zinc-blende aluminium arsenide (space group F4̄3m, No. 216), vanadium on the aluminum site, neutral, 2 unpaired electrons, 1e20 defects/cm³ by HSE06 (partly with r2SCAN force constants) + T-matrix and Boltzmann transport (remark: the same calculation in r2SCAN missed its lab check; leaves out scattering by the defect's spin or reorientation) → lattice thermal conductivity at 300 K (free paths limited by boundaries to 20 nm) 8.10 W/(m K), lattice thermal conductivity at 300 K (free paths limited by boundaries to 100 nm) 19.1 W/(m K), lattice thermal conductivity at 300 K (free paths limited by boundaries to 1000 nm) 38.3 W/(m K)